{"formula": "α-quartz SiO2", "sg": "P3221", "case": "Mg on Si's site next to N on O's site, charge +2, spin 1/2, about C1 symmetry, nucleus: O with 2 Si at 1.60 to 1.63 Å, 3.7 Å from the atom with the most spin", "xc": "DD-PBE0 on HSE06 geometries", "¹⁷O hyperfine coupling (Axx + Ayy + Azz)/3 [MHz]": -1.82, "axial component of the ¹⁷O hyperfine tensor, (A∥ − A_iso)/2 [MHz]": -0.42, "¹⁷O quadrupole coupling constant [MHz]": -5.63, "local spin population from Voronoi analysis [electrons]": 0.001}
{"formula": "rutile SnO2", "sg": "P42/mnm", "case": "interstitial O, charge +1, spin 1/2, about C1 symmetry, nucleus: O with 3 Sn at 2.05 to 2.11 Å, 2.63 Å from the atom with the most spin", "xc": "PBEsol on HSE06 geometries", "¹⁷O hyperfine coupling (Axx + Ayy + Azz)/3 [MHz]": -5.13, "axial component of the ¹⁷O hyperfine tensor, (A∥ − A_iso)/2 [MHz]": -3.65, "¹⁷O quadrupole coupling constant [MHz]": 6.66, "local spin population from Voronoi analysis [electrons]": 0.022}
{"formula": "wurtzite ZnO", "case": "Zn-site Ni, charge +1, spin 3/2, about C3v symmetry, nucleus: O with 4 Zn at 1.96 to 2.00 Å, 3.22 Å from the atom with the most spin", "xc": "PBEsol on HSE06 geometries", "¹⁷O hyperfine coupling (Axx + Ayy + Azz)/3 [MHz]": 0.60, "axial component of the ¹⁷O hyperfine tensor, (A∥ − A_iso)/2 [MHz]": -0.12, "¹⁷O quadrupole coupling constant [MHz]": 0.27, "local spin population from Voronoi analysis [electrons]": 0.000}
{"formula": "baddeleyite-type HfO₂", "case": "Hf-site Si next to O-site N, charge +2, spin 1/2, on the O site with 3 Hf at a mean 2.08 Å, about C1 symmetry, nucleus: O with 1 N at 1.36 Å and 2 Hf at 2.07 to 2.18 Å, 1.36 Å from the atom with the most spin", "xc": "DD-PBE0 on HSE06 geometries", "¹⁷O hyperfine coupling (Axx + Ayy + Azz)/3 [MHz]": -17.7, "axial component of the ¹⁷O hyperfine tensor, (A∥ − A_iso)/2 [MHz]": -31.6, "¹⁷O quadrupole coupling constant [MHz]": -10.9, "local spin population from Voronoi analysis [electrons]": 0.173}
{"formula": "corundum (Al₂O₃)", "case": "H interstitial next to O-site C, charge 0, spin 1/2, about C1 symmetry, nucleus: O with 4 Al at 1.87 to 1.99 Å, 2.7 Å from the atom with the most spin", "xc": "r²SCAN on HSE06 geometries", "remark": "in a test radical the isotropic part was over 25% off the all-electron value", "¹⁷O hyperfine coupling (Axx + Ayy + Azz)/3 [MHz]": -24.6, "axial component of the ¹⁷O hyperfine tensor, (A∥ − A_iso)/2 [MHz]": -6.80}
{"formula": "HfZrO4", "sg": "Pc", "case": "Cu on Hf's site, polar orthorhombic phase, Hf and Zr in alternate (001) planes, charge -2, spin 1/2, about C1 symmetry, nucleus: O with 2 Zr at 1.95 to 2.05 Å and 1 Cu at 2.21 Å, 2.21 Å from the atom with the most spin", "xc": "PBEsol on HSE06 geometries", "¹⁷O hyperfine coupling (Axx + Ayy + Azz)/3 [MHz]": 1.80, "axial component of the ¹⁷O hyperfine tensor, (A∥ − A_iso)/2 [MHz]": -0.56, "local spin population from Voronoi analysis [electrons]": -0.002}
{"formula": "4H-SiC", "case": "O interstitial next to Si-site B, 4H polytype, charge 0, spin 1/2, on the hexagonal site of Si, about C1 symmetry, nucleus: O with 1 B at 1.38 Å and 1 C at 1.44 Å, part of the defect, 2.29 Å from the atom with the most spin", "xc": "HSE06", "¹⁷O hyperfine coupling (Axx + Ayy + Azz)/3 [MHz]": -130, "axial component of the ¹⁷O hyperfine tensor, (A∥ − A_iso)/2 [MHz]": -9.63, "¹⁷O quadrupole coupling constant [MHz]": -9.91, "electric field gradient asymmetry parameter": 0.80, "local spin population from Voronoi analysis [electrons]": 0.071, "s-projected spin magnetization within the atom's PAW sphere [electrons]": 0.014}
{"formula": "InGaZnO₄", "sg": "P2/m, No. 10", "case": "O self-interstitial next to Ga-site Sn, Ga and Zn ordered in rows, charge 0, spin 1/2, about C1 symmetry, nucleus: O with 1 Ga at 1.84 Å, 2 Zn at 2.14 to 2.15 Å and 1 In at 2.38 Å, with the most spin", "xc": "PBEsol on HSE06 geometries", "remark": "this charge is never the stable one", "¹⁷O hyperfine coupling (Axx + Ayy + Azz)/3 [MHz]": -54.6, "axial component of the ¹⁷O hyperfine tensor, (A∥ − A_iso)/2 [MHz]": -74.2, "¹⁷O quadrupole coupling constant [MHz]": -6.20, "local spin population from Voronoi analysis [electrons]": 0.453}
{"formula": "bixbyite In₂O₃", "sg": "Ia3̄, No. 206", "case": "In-site Ca, charge 0, spin 1/2, on the In site with 6 O at a mean 2.18 Å, about C1 symmetry, nucleus: O with 4 In at 2.13 to 2.29 Å, 2.73 Å from the atom with the most spin", "xc": "HSE06", "remark": "a lower, rearranged state exists", "¹⁷O hyperfine coupling (Axx + Ayy + Azz)/3 [MHz]": -11.7, "axial component of the ¹⁷O hyperfine tensor, (A∥ − A_iso)/2 [MHz]": -15.8, "¹⁷O quadrupole coupling constant [MHz]": -1.66, "electric field gradient asymmetry parameter": 0.38, "local spin population from Voronoi analysis [electrons]": 0.089, "s-projected spin magnetization within the atom's PAW sphere [electrons]": 0.002}
{"formula": "monoclinic ZrO₂", "case": "C interstitial, charge +3, spin 1/2, about C1 symmetry, nucleus: O with 4 Zr at 2.12 to 2.27 Å, 3.02 Å from the atom with the most spin", "xc": "PBEsol on HSE06 geometries", "remark": "this charge is never the stable one", "¹⁷O hyperfine coupling (Axx + Ayy + Azz)/3 [MHz]": -4.77, "axial component of the ¹⁷O hyperfine tensor, (A∥ − A_iso)/2 [MHz]": -3.24, "¹⁷O quadrupole coupling constant [MHz]": -0.79, "local spin population from Voronoi analysis [electrons]": 0.023}
{"formula": "monoclinic Ga₂O₃", "case": "Ga-site Fe, charge +1, spin 2, on the Ga site with 6 O at a mean 2.00 Å, about C1 symmetry, nucleus: O with 3 Ga at 1.90 to 2.18 Å and 1 Fe at 1.91 Å, 1.91 Å from the atom with the most spin", "xc": "HSE06", "remark": "the ground state is unsure", "¹⁷O hyperfine coupling (Axx + Ayy + Azz)/3 [MHz]": -4.73, "axial component of the ¹⁷O hyperfine tensor, (A∥ − A_iso)/2 [MHz]": 2.72, "¹⁷O quadrupole coupling constant [MHz]": -3.94, "electric field gradient asymmetry parameter": 0.86, "local spin population from Voronoi analysis [electrons]": -0.035, "s-projected spin magnetization within the atom's PAW sphere [electrons]": 0.001}